Simulation summary

The point defect Al$_{\mathrm{Ni}}$ in NiCl$_{2}$ (No. 186) (1 of 18 replaced) was studied in vdW-DF2, where its net spin magnetisation per cell equals 33 Bohr magnetons and its largest local magnetic moment (spin contribution) equals 1.445 Bohr magnetons.
The neutral point defect H$_{\mathrm{i}}$ in Cd$_{3}$Hg$_{3}$Se$_{2}$Te$_{4}$ (No. 1) (24-atom supercell, referenced to the pure elements) was studied in r2SCAN+rVV10+SOC (remark: doubtful: it includes the strain energy of another functional's geometry), where its energy of formation equals 1.1 eV.
The point defect Cd$_{\mathrm{In}}$ in AgInTe$_{2}$ (No. 33) (1 of 8 replaced) was studied in PET-OMat-S (machine-learned potential), where its substitution energy equals 0.2 eV.
Within HSE, InPd$_{4}$Sb$_{3}$(010) (No. 44) (5.6 Å thin film) (remark: doubtful) is found to have a near-Fermi-level density of states (DOS, window half-width ≈ 0.2 eV) of 0.705 states/eV per atom.
Within HSE, Ta$_{3}$Mo(010) (No. 71) (9.2 Å thin film) (remark: doubtful: it includes the strain energy of another functional's geometry) is found to have an E$_{surf}$ of 2.8 J/m^2.
Within r²SCAN, AgGaO2 (Pna21) is found to have an E$_{f}$ of -1.3 eV/atom.
Within rev-vdW-DF2, a thin (11$\bar{2}$0)-oriented layer of In$_{2}$AuCoSb$_{2}$ (~9 Å thick, indexed on the ordered crystal's axes) is found to have a near-Fermi-level density of states (DOS, window half-width ≈ 0.2 eV) of 0.584 states/eV per atom.
Within DFT-LDA, Cs$_{2}$SiH$_{6}$ (No. 225) (remark: doubtful: it includes the strain energy of another functional's geometry) is found to have an E$_{f}$ of -0.3 eV/atom.
2H-SiC (P63mc) was studied in r2SCAN+SOC, where its calculated largest energy gap near the Fermi level equals 2.653 eV and its calculated energy separation between the highest filled and lowest empty states equals 2.653 eV. Measurements on SiC (P63mc) find a band gap of 3.33 eV (2H, indirect).
Cu$_{2}$Sb$_{2}$Se$_{5}$ (No. 12) was studied in PET-OMat-S (machine-learned potential) (remark: doubtful: it includes the strain energy of another functional's geometry), where its E$_{f}$ equals -0.1 eV/atom.
RhCo5Ir3 (Imm2) was studied in GGA-PBEsol (remark: doubtful), where its calculated density equals 15.13 g/cc, its average distance from each atom to its closest neighbor equals 2.508 Å, its lattice parameter along the a axis equals 3.587 Å, its b-axis length equals 7.810 Å, its c equals 7.631 Å and its average distance from Co to its 12 nearest neighbors equals 2.557 Å.
Within r²SCAN, the (10-10) surface of InBiO2 (P63/mmc) (14.5 Å film) is found to have a vacuum work function of 4.1 eV.
BaSiF$_{6}$(110) (No. 225) (9.0 Å thin film) was studied in HSE, where its calculated smallest valence-to-conduction band gap at the same k-point equals 6.679 eV.
Within AM05, the point defect Zn$_{\mathrm{Al}}$ (next to 4 Al, 2 Nb and 6 Ti) in Ti$_{2}$NbAl$_{3}$ (No. 65) (1 of 18 replaced) is found to have a near-Fermi-level density of states (DOS, window half-width ≈ 0.4 eV) of 0.716 states/eV per atom.
Within HSE, TaWCN(11$\bar{2}$0) (No. 187) (4.4 Å thin film) is found to have a calculated band gap of 0.0 eV.
The point defect In$_{\mathrm{Al}}$ in Rh$_{6}$Al$_{2}$B (No. 225) (1 of 8 replaced) was studied in r2SCAN+SOC, where its near-Fermi-level density of states (DOS, window half-width ≈ 0.4 eV) equals 0.713 states/eV per atom.